| crystal | symmetry | case | method | remark | highest phonon wavenumber at q = 0 (without LO–TO splitting) [cm⁻¹] |
|---|---|---|---|---|---|
| InAu2Sb | Pm, #6 | -0.75% strain applied along the [010] axis | r²SCAN | without LO-TO splitting | 142 |